B4 Cr3 [Immm], (100) slab, 7.3 Å film by MACE-MPA-0 (machine-learned potential) -> surface energy 3.42 J/m2
Al1 Ga2 In1 O6 [R3] by WC (remark: doubtful: it includes the strain energy of another functional's geometry) -> energy of formation -2.08 eV/atom
Re1 Ru1 [P-3m1], (10-10) slab, 7.1 Å film by PET-OMat-S (machine-learned potential) -> surface energy 2.83 J/m2
La1 Na1 Te2 [R-3m], (10-10) slab, 7.9 Å film by HSE06@PBE -> calculated smallest direct gap 2.726 eV
Mo1 Ru1 [P-6m2], (11-20) slab, 4.1 Å film by r2SCAN -> surface energy 2.76 J/m2
carbon [Fd-3m], (110) slab, 8.8 Å film, hydrogen-capped by PBEsol -> ionization energy 3.11 eV
Al2PAs [P3m1], (11-20) surface, 5.9 Å film by PBE+D3 (remark: doubtful: it includes the strain energy of another functional's geometry) -> surface energy 0.96 J/m2
GeSb2STe3 [Cm] by rVV10 -> volume 30.6 Å³/atom
Bi3 K2 S6 Tl1 [C2/m] by r2SCAN -> mean distance from Tl to its 6 nearest neighbours 3.208 Å, mean distance from K to its 6 nearest neighbours 3.195 Å
Ba2 Br1 Cu1 O2 [R-3m], neutral V_O, 24-atom cell by PBEsol -> mean outward shift of the defect site's first shell of neighbours -0.176 Å, largest shift of a host atom 0.176 Å
Ag1 Ga6 Hf4 Zn1 [C2/m] by PW91 -> calculated band gap 0.00 eV
Ge2 N4 Sn1 [P21/m] by PBE -> calculated band gap 0.91 eV